Relaxed structures from a DFT study of BCl3 adsorbed on α-cristobalite SiO2(101) with 4.9 Si-H per nm²

They can include metastable forms and reference structures, such as a clean host or a free molecule. Learned potentials proposed many of the starting structures, and made any amorphous part.

A slab (BCl3H16O56Si32), relaxed in r2SCAN+rVV10 with the first 40 atoms held:
108
Lattice="12.8567 0 0 -2.0524 12.6918 0 0 0 29" pbc="T T F"
H 7.08 2.814 5
H 3.353 5.987 5
H -0.375 9.16 5
H 8.755 12.333 5
H 1.73 0.184 5.474
H 10.859 3.357 5.474
H 7.132 6.53 5.474
H 3.405 9.703 5.474
O 5.86 1.102 6.332
O 2.133 4.275 6.332
O 11.262 7.448 6.332
O 7.535 10.621 6.332
Si 6.589 2.542 6.355
Si 2.862 5.715 6.355
Si -0.866 8.888 6.355
Si 8.264 12.061 6.355
Si 2.254 0.294 6.843
O 9.267 0.518 6.773
Si 11.383 3.467 6.843
O 5.539 3.691 6.773
Si 7.656 6.64 6.843
O 1.812 6.864 6.773
Si 3.929 9.813 6.843
O 10.941 10.037 6.773
O 0 2.816 6.898
O 9.129 5.989 6.898
O 5.402 9.162 6.898
O 1.675 12.335 6.898
Si 5.232 0.017 7.345
O 2.383 1.84 7.29
Si 1.505 3.19 7.345
O 11.512 5.013 7.29
Si 10.634 6.363 7.345
O 7.785 8.186 7.29
Si 6.907 9.536 7.345
O 4.058 11.358 7.29
O 7.806 2.577 7.414
O 4.078 5.75 7.414
O 0.351 8.923 7.414
O 9.48 12.096 7.414
Si 9.104 1.719 7.844
Si 5.376 4.892 7.846
Si 1.649 8.065 7.845
Si 10.778 11.238 7.845
O 10.408 2.673 7.865
O 6.681 5.845 7.865
O 2.953 9.018 7.865
O -0.774 12.192 7.865
O 5.269 0.64 8.836
O 1.534 3.818 8.834
O 10.668 6.99 8.835
O 6.944 10.169 8.832
O 8.899 1.125 9.329
O 5.175 4.298 9.334
O 1.44 7.474 9.33
O 10.574 10.645 9.33
Si 4.701 0.369 10.32
O 0.229 2.112 10.33
Si 0.975 3.546 10.321
O 9.362 5.28 10.322
Si 10.107 6.715 10.321
O 5.626 8.453 10.293
Si 6.373 9.885 10.313
O 1.89 11.633 10.324
O 3.665 1.54 10.72
O -0.066 4.707 10.735
O 9.063 7.873 10.733
O 5.331 11.046 10.73
Si 9.506 1.277 10.819
Si 5.782 4.458 10.824
Si 2.051 7.63 10.818
Si -1.679 10.798 10.821
O 10.975 0.612 10.896
O 7.25 3.795 10.911
O 3.519 6.964 10.89
O -0.213 10.129 10.905
O 9.654 2.829 11.248
O 5.919 6.012 11.245
O 2.197 9.182 11.245
O -1.529 12.351 11.248
Si 12.481 1.003 11.345
Si 8.763 4.177 11.346
Si 5.027 7.361 11.331
Si 1.296 10.524 11.344
O 5.901 0.394 11.403
O 2.186 3.584 11.391
O 11.31 6.748 11.401
O 7.57 9.908 11.401
O 8.517 0.509 11.835
Si 3.492 2.724 11.816
O 4.799 3.682 11.847
Si -0.233 5.899 11.826
O 1.067 6.863 11.842
Si 8.889 9.065 11.823
O 10.183 10.035 11.837
Si 5.165 12.236 11.823
H 12.516 1.515 12.723
H 8.815 4.695 12.721
H 5.074 7.906 12.694
H 1.337 11.039 12.721
H 3.3 2.172 13.16
H -0.412 5.358 13.178
H 8.71 8.522 13.174
H 4.986 11.694 13.173
Cl 3.317 5.592 14.227
Cl 6.308 5.553 14.645
B 4.744 4.819 14.86
Cl 4.606 3.324 15.738

A slab (BCl3H16O56Si32), relaxed in r2SCAN+rVV10 with the first 40 atoms held:
108
Lattice="12.8567 0 0 -2.0524 12.6918 0 0 0 29" pbc="T T F"
H 7.08 2.814 5
H 3.353 5.987 5
H -0.375 9.16 5
H 8.755 12.333 5
H 1.73 0.184 5.474
H 10.859 3.357 5.474
H 7.132 6.53 5.474
H 3.405 9.703 5.474
O 5.86 1.102 6.332
O 2.133 4.275 6.332
O 11.262 7.448 6.332
O 7.535 10.621 6.332
Si 6.589 2.542 6.355
Si 2.862 5.715 6.355
Si -0.866 8.888 6.355
Si 8.264 12.061 6.355
Si 2.254 0.294 6.843
O 9.267 0.518 6.773
Si 11.383 3.467 6.843
O 5.539 3.691 6.773
Si 7.656 6.64 6.843
O 1.812 6.864 6.773
Si 3.929 9.813 6.843
O 10.941 10.037 6.773
O 0 2.816 6.898
O 9.129 5.989 6.898
O 5.402 9.162 6.898
O 1.675 12.335 6.898
Si 5.232 0.017 7.345
O 2.383 1.84 7.29
Si 1.505 3.19 7.345
O 11.512 5.013 7.29
Si 10.634 6.363 7.345
O 7.785 8.186 7.29
Si 6.907 9.536 7.345
O 4.058 11.358 7.29
O 7.806 2.577 7.414
O 4.078 5.75 7.414
O 0.351 8.923 7.414
O 9.48 12.096 7.414
Si 9.104 1.718 7.846
Si 5.376 4.892 7.844
Si 1.649 8.065 7.844
Si 10.778 11.238 7.845
O 10.407 2.673 7.865
O 6.68 5.846 7.865
O 2.953 9.019 7.865
O -0.774 12.191 7.865
O 5.261 0.643 8.835
O 1.542 3.823 8.832
O 10.666 6.99 8.835
O 6.943 10.159 8.835
O 8.904 1.122 9.333
O 5.17 4.299 9.329
O 1.443 7.472 9.329
O 10.572 10.647 9.331
Si 4.695 0.376 10.321
O 0.213 2.109 10.287
Si 0.963 3.541 10.31
O 9.322 5.299 10.311
Si 10.09 6.721 10.316
O 5.606 8.473 10.329
Si 6.371 9.896 10.319
O 1.895 11.635 10.331
O 3.656 1.541 10.728
O -0.08 4.704 10.72
O 9.058 7.893 10.722
O 5.341 11.076 10.71
Si 9.505 1.293 10.824
Si 5.766 4.461 10.822
Si 2.041 7.627 10.822
Si -1.682 10.806 10.821
O 10.97 0.629 10.926
O 7.229 3.788 10.917
O 3.508 6.96 10.91
O -0.215 10.136 10.905
O 9.645 2.851 11.228
O 5.919 6.017 11.239
O 2.189 9.18 11.249
O -1.533 12.359 11.245
Si 12.489 1.019 11.339
Si 8.741 4.189 11.339
Si 5.017 7.357 11.346
Si 1.294 10.525 11.348
O 5.9 0.412 11.4
O 2.153 3.563 11.404
O 11.286 6.734 11.404
O 7.568 9.923 11.405
Si 3.478 2.727 11.823
O 4.766 3.707 11.838
Si -0.249 5.889 11.817
O 1.044 6.861 11.833
Si 8.886 9.075 11.822
O 10.184 10.043 11.84
Si 5.162 12.252 11.815
O 8.51 0.535 11.851
H 12.573 1.565 12.699
H 8.796 4.705 12.715
H 5.061 7.867 12.725
H 1.334 11.038 12.726
H 3.304 2.18 13.172
H -0.424 5.34 13.166
H 8.709 8.525 13.17
H 4.981 11.689 13.155
Cl 8.799 11.957 14.222
Cl 10.151 2.176 14.591
B 9.79 0.493 14.852
Cl 8.387 0.042 15.773

A slab (BCl3H16O56Si32), relaxed in r2SCAN+rVV10 with the first 40 atoms held:
108
Lattice="12.8567 0 0 -2.0524 12.6918 0 0 0 29" pbc="T T F"
H 7.08 2.814 5
H 3.353 5.987 5
H -0.375 9.16 5
H 8.755 12.333 5
H 1.73 0.184 5.474
H 10.859 3.357 5.474
H 7.132 6.53 5.474
H 3.405 9.703 5.474
O 5.86 1.102 6.332
O 2.133 4.275 6.332
O 11.262 7.448 6.332
O 7.535 10.621 6.332
Si 6.589 2.542 6.355
Si 2.862 5.715 6.355
Si -0.866 8.888 6.355
Si 8.264 12.061 6.355
Si 2.254 0.294 6.843
O 9.267 0.518 6.773
Si 11.383 3.467 6.843
O 5.539 3.691 6.773
Si 7.656 6.64 6.843
O 1.812 6.864 6.773
Si 3.929 9.813 6.843
O 10.941 10.037 6.773
O 0 2.816 6.898
O 9.129 5.989 6.898
O 5.402 9.162 6.898
O 1.675 12.335 6.898
Si 5.232 0.017 7.345
O 2.383 1.84 7.29
Si 1.505 3.19 7.345
O 11.512 5.013 7.29
Si 10.634 6.363 7.345
O 7.785 8.186 7.29
Si 6.907 9.536 7.345
O 4.058 11.358 7.29
O 7.806 2.577 7.414
O 4.078 5.75 7.414
O 0.351 8.923 7.414
O 9.48 12.096 7.414
Si 9.104 1.719 7.845
Si 5.376 4.892 7.844
Si 1.649 8.065 7.846
Si 10.778 11.238 7.845
O 10.408 2.673 7.865
O 6.68 5.846 7.865
O 2.953 9.018 7.865
O -0.774 12.191 7.865
O 5.269 0.65 8.832
O 1.541 3.813 8.836
O 10.663 6.991 8.834
O 6.941 10.163 8.835
O 8.899 1.126 9.33
O 5.171 4.299 9.329
O 1.448 7.471 9.333
O 10.569 10.647 9.33
Si 4.696 0.368 10.313
O 0.211 2.116 10.322
Si 0.971 3.543 10.319
O 9.352 5.287 10.329
Si 10.101 6.719 10.32
O 5.629 8.456 10.321
Si 6.377 9.889 10.32
O 1.894 11.629 10.293
O 3.656 1.531 10.727
O -0.064 4.715 10.718
O 9.062 7.883 10.733
O 5.334 11.05 10.73
Si 9.501 1.281 10.822
Si 5.776 4.452 10.819
Si 2.052 7.632 10.824
Si -1.679 10.804 10.819
O 10.966 0.611 10.908
O 7.244 3.785 10.9
O 3.52 6.968 10.914
O -0.212 10.138 10.893
O 9.651 2.834 11.246
O 5.925 6.005 11.246
O 2.19 9.187 11.244
O -1.532 12.357 11.245
Si 12.476 1.007 11.344
Si 8.752 4.178 11.345
Si 5.033 7.353 11.347
Si 1.296 10.535 11.331
O 5.892 0.39 11.401
O 2.17 3.567 11.404
O 11.31 6.755 11.393
O 7.578 9.921 11.403
O 8.505 0.52 11.837
Si 3.488 2.72 11.822
O 4.784 3.687 11.835
Si -0.238 5.898 11.816
O 1.068 6.859 11.847
Si 8.894 9.072 11.826
O 10.192 10.038 11.842
Si 5.16 12.24 11.823
H 12.519 1.523 12.721
H 8.789 4.691 12.723
H 5.088 7.87 12.722
H 1.345 11.079 12.694
H 3.31 2.175 13.172
H -0.427 5.344 13.159
H 8.716 8.53 13.176
H 4.981 11.695 13.173
Cl -0.42 8.748 14.238
Cl 2.573 8.776 14.646
B 1.028 8.003 14.858
Cl 0.93 6.495 15.72

A slab (BCl3H16O56Si32), relaxed in r2SCAN+rVV10 with the first 40 atoms held:
108
Lattice="12.8567 0 0 -2.0524 12.6918 0 0 0 29" pbc="T T F"
H 7.08 2.814 5
H 3.353 5.987 5
H -0.375 9.16 5
H 8.755 12.333 5
H 1.73 0.184 5.474
H 10.859 3.357 5.474
H 7.132 6.53 5.474
H 3.405 9.703 5.474
O 5.86 1.102 6.332
O 2.133 4.275 6.332
O 11.262 7.448 6.332
O 7.535 10.621 6.332
Si 6.589 2.542 6.355
Si 2.862 5.715 6.355
Si -0.866 8.888 6.355
Si 8.264 12.061 6.355
Si 2.254 0.294 6.843
O 9.267 0.518 6.773
Si 11.383 3.467 6.843
O 5.539 3.691 6.773
Si 7.656 6.64 6.843
O 1.812 6.864 6.773
Si 3.929 9.813 6.843
O 10.941 10.037 6.773
O 0 2.816 6.898
O 9.129 5.989 6.898
O 5.402 9.162 6.898
O 1.675 12.335 6.898
Si 5.232 0.017 7.345
O 2.383 1.84 7.29
Si 1.505 3.19 7.345
O 11.512 5.013 7.29
Si 10.634 6.363 7.345
O 7.785 8.186 7.29
Si 6.907 9.536 7.345
O 4.058 11.358 7.29
O 7.806 2.577 7.414
O 4.078 5.75 7.414
O 0.351 8.923 7.414
O 9.48 12.096 7.414
Si 9.105 1.721 7.843
Si 5.376 4.892 7.845
Si 1.649 8.065 7.844
Si 10.778 11.238 7.845
O 10.409 2.674 7.865
O 6.68 5.845 7.865
O 2.953 9.019 7.865
O -0.774 12.192 7.865
O 5.266 0.639 8.837
O 1.538 3.813 8.837
O 10.668 6.989 8.836
O 6.939 10.16 8.836
O 8.903 1.132 9.329
O 5.167 4.297 9.329
O 1.445 7.469 9.328
O 10.573 10.643 9.329
Si 4.702 0.357 10.322
O 0.237 2.094 10.322
Si 0.979 3.53 10.323
O 9.368 5.256 10.299
Si 10.104 6.696 10.318
O 5.63 8.437 10.309
Si 6.373 9.871 10.319
O 1.899 11.617 10.317
O 3.66 1.517 10.737
O -0.067 4.686 10.74
O 9.055 7.848 10.74
O 5.325 11.024 10.737
Si 9.507 1.272 10.819
Si 5.779 4.443 10.818
Si 2.051 7.617 10.819
Si -1.678 10.786 10.82
O 10.977 0.612 10.9
O 7.247 3.776 10.885
O 3.518 6.948 10.898
O -0.21 10.119 10.896
O 2.198 9.169 11.249
Si 12.488 0.994 11.347
O 9.64 2.817 11.283
Si 8.751 4.173 11.337
O 5.925 5.994 11.252
Si 5.028 7.339 11.338
Si 1.299 10.512 11.34
O -1.532 12.336 11.256
O 5.904 0.381 11.404
O 2.184 3.563 11.401
O 11.303 6.724 11.402
O 7.575 9.897 11.4
O 8.521 0.485 11.821
Si 3.496 2.71 11.827
O 4.797 3.671 11.839
Si -0.235 5.882 11.826
O 1.061 6.85 11.834
Si 8.891 9.048 11.824
O 10.19 10.012 11.831
Si 5.164 12.22 11.825
H 12.527 1.514 12.721
H 8.78 4.726 12.698
H 5.068 7.865 12.71
H 1.336 11.032 12.715
H 3.315 2.172 13.179
H -0.411 5.346 13.18
H 8.712 8.514 13.178
H 4.99 11.684 13.178
Cl 7.703 2.246 14.576
B 9.396 1.876 14.744
Cl 10.564 3.165 14.805
Cl 9.929 0.226 14.869
